1. tetragonal iridium silicide (Ir3Si) in I4/mcm: DFT-r2SCAN magnetic moment 0.00 μB per atom
2. orthorhombic manganese chromium oxide (MnCr2O8) in Pnnm: r2SCAN+U magnetic moment 0.00 μB per atom
3. K2Zn(NH2)4 in P-1: r2SCAN+rVV10 magnetic moment 0.00 μB per atom
4. β-cadmium oxalate: DFT-r2SCAN magnetic moment 0.00 μB per atom
5. monoclinic sodium zinc selenide (Na2Zn2Se3) in C2/c: DFT-HSE06 magnetic moment 0.00 μB per atom
6. orthorhombic-I ZrO2 in Pbca: HSE06+D3 magnetic moment 0.00 μB per atom
7. La4Ga6O15 in Ima2: DFT-r2SCAN magnetic moment 0.00 μB per atom
8. Zr5Si4 in P41212: DFT-r2SCAN magnetic moment 0.00 μB per atom